Computed values

## 34 nm As-doped Si (4×10²⁰ cm⁻³) on B-doped Si (5×10¹⁸ cm⁻³) after annealing at 1150 °C for 0.075 s with 2.3 times the interstitial concentration
VASP (r²SCAN) with the Fermi model results
amount of drive-in: 7.18 nm
sheet resistivity: 202 Ω/sq
doping profile steepness at the junction: 1.41 nm/decade
active surface dopant concentration N_s: 15.9 10¹⁹ cm⁻³